Within DFT-PBEsol, CdZn2Te3 (space group I-4m2, No. 119) (shear strain of +4.5% between the [001] and [110] directions) is found to have an energy relative to the unstrained cell of 5.009 meV/atom and a shear stress of 1.182 GPa.
Within PET-OMat-S+D3(BJ) (machine-learned potential), BiSb3S2Te4 (space group R3m, No. 160) (+2.4% equibiaxial strain in (001)) is found to have an energy relative to the unstrained cell of 7.028 meV/atom and a mean in-plane stress, positive in tension of 1.595 GPa.
HfMo5CN5 (space group P3m1, No. 156) (-2.25% equibiaxial strain in (0001)) was studied in PET-MAD-S 1.6 (machine-learned potential), where its energy relative to the unstrained cell equals 15.77 meV/atom and its mean in-plane stress, positive in tension equals -11.21 GPa.
HfTi3O8 (space group C2/m, No. 12) (+4.5% biaxial strain in (100), no Poisson relaxation) was studied in GFN1-xTB (tight binding), where its energy relative to the unstrained cell equals 36.65 meV/atom and its mean in-plane stress, positive in tension equals 12.12 GPa.
zinc-blende ZnSe (-2.25% biaxial strain in (110), no Poisson relaxation) was studied in rSCAN, where its energy relative to the unstrained cell equals 11.72 meV/atom and its mean in-plane stress, positive in tension equals -3.816 GPa.
Si2GeO6 (space group C222, No. 21) (uniaxial [100] strain of +2.4%, laterally clamped) was studied in PET-OMat-S (machine-learned potential), where its energy relative to the unstrained cell equals 5.075 meV/atom and its uniaxial stress, positive in tension equals 4.485 GPa.
antiperovskite Sc3InN (space group Pm-3m, No. 221) (-3% equibiaxial strain in (001)) was studied in PET-MAD-S 1.6 (machine-learned potential), where its energy relative to the unstrained cell equals 21.13 meV/atom and its mean in-plane stress, positive in tension equals -7.080 GPa.
Within PET-OMAD-S (machine-learned potential), Al3GaO6 (space group Cm) (+1.5% biaxial strain in the (010) plane) is found to have an energy relative to the unstrained cell of 5.592 meV/atom and a mean in-plane stress, positive in tension of 5.933 GPa.
Within PET-MAD-S 1.6+D3(BJ) (machine-learned potential), Bi2TeI (space group R-3m, No. 166) (-3.6% biaxial strain in (0001), no Poisson relaxation) is found to have an energy relative to the unstrained cell of 20.16 meV/atom and a mean in-plane stress, positive in tension of -2.564 GPa.
AgP2 (silver diphosphide) (space group P21/c, No. 14) (+1% equibiaxial strain in (001)) was studied in PET-MAD-S 1.6 (machine-learned potential), where its energy relative to the unstrained cell equals 1.084 meV/atom and its mean in-plane stress, positive in tension equals 0.900 GPa.
Ga2AsBr (space group R3m, No. 160) (-0.5% equibiaxial strain in (0001)) was studied in rev-vdW-DF2, where its energy relative to the unstrained cell equals 0.423 meV/atom and its mean in-plane stress, positive in tension equals -0.395 GPa.
Mn3Ni9Ga4 (space group P4/mmm, No. 123) (-1.6% equibiaxial strain in (001)) was studied in PET-OMat-S (machine-learned potential), where its energy relative to the unstrained cell equals 2.488 meV/atom and its mean in-plane stress, positive in tension equals -2.127 GPa.
Y3ScCu4 (space group Im-3m) (+3% biaxial strain in the (001) plane) was studied in DFT-PBE (remark: doubtful), where its energy relative to the unstrained cell equals 12.85 meV/atom.
Within PET-OMAD-S (machine-learned potential), Nb2AsP (space group Imm2, No. 44) (ε_[010] = -1.5%, uniaxial) is found to have an energy relative to the unstrained cell of 1.810 meV/atom and a uniaxial stress, positive in tension of -2.365 GPa.
Zn3InAlO6 (space group R3m, No. 160) (ε_[1-100] = -3.6%, uniaxial) was studied in PET-OMat-S (machine-learned potential), where its energy relative to the unstrained cell equals 7.000 meV/atom and its uniaxial stress, positive in tension equals -5.077 GPa.
Ba3Sn2 (space group P43212, No. 96) (ε_[001] = -1%, uniaxial) was studied in DFT-r2SCAN, where its energy relative to the unstrained cell equals 0.708 meV/atom and its uniaxial stress, positive in tension equals -0.487 GPa.
Within CHGNet 0.3.0 (machine-learned potential), MgZrO3 (magnesium zirconium trioxide) (space group Cm, No. 8) (-1.2% equibiaxial strain in (001)) is found to have an energy relative to the unstrained cell of 2.272 meV/atom and a mean in-plane stress, positive in tension of -2.411 GPa.
Ba2LaSbO6 (space group R-3, No. 148) (shear strain of +2.25% between the [1-100] and [11-20] directions) was studied in PET-OMAD-S (machine-learned potential), where its energy relative to the unstrained cell equals 1.114 meV/atom and its shear stress equals 0.966 GPa.
Pb2ZrTiO6 (space group Pmm2) (-0.75% uniaxial strain along [100]) was studied in SevenNet-0 (machine-learned potential), where its energy relative to the unstrained cell equals 0.279 meV/atom and its uniaxial stress, positive in tension equals -0.817 GPa.
CdAs (space group Pbca) (+1.6% biaxial strain in the (001) plane, other dimensions held) was studied in PET-OMAD-S (machine-learned potential), where its energy relative to the unstrained cell equals 4.769 meV/atom and its mean in-plane stress, positive in tension equals 1.985 GPa.
Within DFT-PBEsol, titanium(IV) oxide-II (space group Pbcn, No. 60) (ε_[001] = -1.5%, uniaxial) is found to have an energy relative to the unstrained cell of 1.909 meV/atom and a uniaxial stress, positive in tension of -3.928 GPa.
A sheet of MoO2Br2 (+1% biaxial strain in its plane) was studied in optB88-vdW, where its energy relative to the unstrained cell equals 1.640 meV/atom and its mean in-plane stress, positive in tension equals 0.878 N/m.
Within CHGNet 0.3.0 (machine-learned potential), HfTiCSi (space group R3m, No. 160) (+4.5% biaxial strain in (0001), no Poisson relaxation) is found to have an energy relative to the unstrained cell of 48.68 meV/atom and a mean in-plane stress, positive in tension of 11.20 GPa.
Within DFT-PBEsol, MgZnO2 (space group Pm) (+0.75% shear strain between [001] and [010]) is found to have an energy relative to the unstrained cell of 0.076 meV/atom and a shear stress of 0.274 GPa.
Within rigid-ion Morse (force field), thortveitite (scandium pyrosilicate) (-1% equibiaxial strain in (001)) is found to have an energy relative to the unstrained cell of 1.719 meV/atom and a mean in-plane stress, positive in tension of -2.425 GPa.
Within PET-OMat-S (machine-learned potential), C15 TaV2 (space group Fd-3m) (-0.8% uniaxial strain along [111]) is found to have an energy relative to the unstrained cell of 0.281 meV/atom and a uniaxial stress, positive in tension of -0.801 GPa.
Sn3GeSi2N8 (space group Pm, No. 6) (-1.2% equibiaxial strain in (001)) was studied in DFT-PBEsol, where its energy relative to the unstrained cell equals 2.425 meV/atom and its mean in-plane stress, positive in tension equals -2.347 GPa.
PbAl2ZrO6 (space group Imm2, No. 44) (-3% equibiaxial strain in (010)) was studied in DFT-PBEsol, where its energy relative to the unstrained cell equals 19.93 meV/atom and its mean in-plane stress, positive in tension equals -10.30 GPa.
Within MACE-MPA-0 (machine-learned potential), K2W3O9 (space group P-3m1, No. 164) (ε_[11-20] = -1%, uniaxial) is found to have an energy relative to the unstrained cell of 0.811 meV/atom and a uniaxial stress, positive in tension of -1.945 GPa.
Sr2ZrO4 (space group Pbam, No. 55) (-0.5% equibiaxial strain in (010)) was studied in rigid-ion Morse (force field), where its energy relative to the unstrained cell equals 0.396 meV/atom and its mean in-plane stress, positive in tension equals -0.826 GPa.
Within GFN1-xTB (tight binding), Ge3Si (space group P3m1, No. 156) (-1.2% equibiaxial strain in (0001)) is found to have an energy relative to the unstrained cell of 3.439 meV/atom and a mean in-plane stress, positive in tension of -1.980 GPa.
Y2GeSiO7 (space group C2/m, No. 12) (ε_[100] = -2%, uniaxial) was studied in DFT-PBEsol, where its energy relative to the unstrained cell equals 1.845 meV/atom and its uniaxial stress, positive in tension equals -2.091 GPa.